CH3CH2CH2CH2 on Al/Ru-terminated RuAl(110) by optB88-vdW//rev-vdW-DF2 (remark: the same calculation in rev-vdW-DF2 missed its lab check) → formation energy w.r.t. CH4(g) + H2(g) 1.92 eV